With r2SCAN meta-GGA, we obtain for MgAu3Zn3 (R-3) a bare conduction-electron plasma energy Ep of 5.35 eV, a smallest eigenvalue of the unscreened plasma frequency tensor of 5.13 eV, a Q_LSP (−ε′/ε″) at 633 nm of 0.53, a solar absorptance αs (opaque) of 30 %, a luminous transmittance T_lum for a 10 nm thin film of 18 % and a width of the photon-energy range with hyperbolic dispersion of 0.00 eV. With r2SCAN meta-GGA, we obtain for Ni3Ge (Fm-3m) a bare conduction-electron plasma energy Ep of 6.08 eV, a lowest-energy plasmon of 16.36 eV, a Q_LSP (−ε′/ε″) at 633 nm of 0.31, a solar absorptance αs (opaque) of 39 %, a luminous transmittance T_lum for a 10 nm thin film of 35 % and a mean imaginary part of the interband dielectric function from 800 to 2500 nm of 21. Calculations on ScHf3Ir4 (Pmmm) with r2SCAN meta-GGA yield a bare conduction-electron plasma energy Ep of 5.39 eV, a smallest eigenvalue of the unscreened plasma frequency tensor of 4.03 eV, a lowest-energy plasmon of 14.51 eV, a solar absorptance αs (opaque) of 43 %, a luminous transmittance T_lum for a 10 nm thin film of 26 % and a width of the photon-energy range with hyperbolic dispersion of 0.00 eV. With r2SCAN meta-GGA, we obtain for WMo3 (Fm-3m) a bare conduction-electron plasma energy Ep of 7.39 eV, a lowest-energy plasmon of 10.89 eV, a solar absorptance αs (opaque) of 35 %, a luminous transmittance T_lum for a 10 nm thin film of 15 % and a mean imaginary part of the interband dielectric function from 800 to 2500 nm of 24.